r2SCAN predicts that a KLaFe(CN)6(10-12) slab (No. 163) (N-terminated, with N (out of C2N), 2 C (out of C2N) and N beneath) has a surface energy per unit area of 0.52 J m⁻².

r2SCAN gives an orthorhombic Sc2Mo3O12(100) slab (O-terminated, with O and MoO beneath) a surface energy per unit area of 0.39 J m⁻².

r2SCAN+rVV10 gives a BaPd2Sb2(101) slab (No. 139) (Sb-terminated, with Pd beneath) a surface energy per unit area of 0.93 J m⁻².

r2SCAN predicts that a Mn3Al2B2(061) slab (No. 65) (B-terminated, with Mn beneath) has a surface energy per unit area of 1.70 J m⁻².

r2SCAN predicts that an orthorhombic Gd2TiO5(001) slab (O-terminated, with Gd beneath) has a surface energy per unit area of 1.37 J m⁻².

r2SCAN predicts that a Mg2Au(100) slab (No. 62) (Mg-terminated, with Mg beneath) has a surface energy per unit area of 0.98 J m⁻².

r2SCAN predicts that an ErRh2Si2(103) slab (No. 139) (Rh-terminated, with Si beneath) has a surface energy per unit area of 1.77 J m⁻².

r2SCAN gives a CaCu5-type LaNi5(10-11) slab (No. 191) (terminated by a half layer of Ni, with Ni and LaNi2 beneath) a surface energy per unit area of 1.95 J m⁻².

r2SCAN gives a Mg3In(10-10) slab (No. 194) (MgIn-terminated, with 2 Mg beneath) a surface energy per unit area of 0.61 J m⁻².

r2SCAN predicts that a Co2Ge(001) slab (No. 62) (Co-terminated, with Ge beneath) has a surface energy per unit area of 1.52 J m⁻².

r2SCAN predicts that the (001) surface of YbSn (P4/mmm) (ending in half a plane of Yb over Sn) has a surface energy per unit area of 1.11 J m⁻².

r2SCAN gives a TmRhSn(10-10) slab (No. 189) (Tm-terminated, with Rh beneath) a surface energy per unit area of 1.46 J m⁻².